ordered Ga0.375Al0.625Sb0.375As0.625 in #8
functional: GGA-PBEsol
remark: doubtful: it includes the strain energy of another functional's geometry
energy of mixing from Ga3Al5Sb8 and Ga3Al5As8 in the Cm structure: 30.03 meV/atom

Ga3Al5Sb7As in P1
functional: GGA-PBE
energy of mixing from Ga3Al5Sb8 and Ga3Al5As8 in the Cm structure: 13.93 meV/atom

ordered Ga0.375Al0.625Sb0.25As0.75 in #8
functional: TPSS
remark: doubtful: it includes the strain energy of another functional's geometry
energy of mixing from Ga3Al5Sb8 and Ga3Al5As8 in the Cm structure: 16.70 meV/atom